Q: What does PBE0-1/3+SOC give for a neutral Se vacancy (site 3 of 4) in BeCd4SSe4 (R3m) (40-atom cell)?
A: The calculated widest gap near the Fermi level is 2.875 eV and the calculated gap between filled and empty levels is 2.875 eV.

Q: What does DFT (r2SCAN) give for the (010) surface of InAl4As3Sb2 (Imm2) (4.2 Å film)?
A: The electron affinity is 3.60 eV.

Q: What does DFT (PBEsol) give for a slab model of the (100) surface of MgCaBa6 (thickness ≈ 10 Å, indexed as {110} in the underlying tetragonal cell, Li substituted for the outermost Ca)?
A: The mean distance to the nearest neighbour is 3.821 Å, the height between the outermost atoms is 6.523 Å and the distance from a replaced site to the nearest atom of the rest of the film is 3.665 Å.

Task: estimate the DFT (PBEsol) result for the (010) surface of Pt5Rh6Ta (Cmmm, orthorhombic) (17.4 Å thick).
Answer: surface energy 2.38 J/m2

Task: estimate the HISS result for the (100) surface of MoCs2OBr5 (I4mm, tetragonal) (7.5 Å thick).
Answer: electron affinity 3.95 eV

Task: estimate the DFT (PBEsol) result for the (110) surface of Al5CoTaTi3 (P4mm, tetragonal) (7.9 Å thick).
Answer: magnetic moment 0.02 μB/atom

Q: What does DFT (r2SCAN) give for aluminum-site silver (AgAl) (11-fold site) in Al3Cu2 (P-3m1, trigonal) (1 out of 18)?
A: The density of states within about 0.4 eV of the Fermi level is 0.235 states/eV per atom.

Q: What does r2SCAN+SOC give for Sc4C3 (I-43d, cubic) (remark: doubtful: it includes the strain energy of another functional's geometry)?
A: The formation energy is -0.71 eV/atom.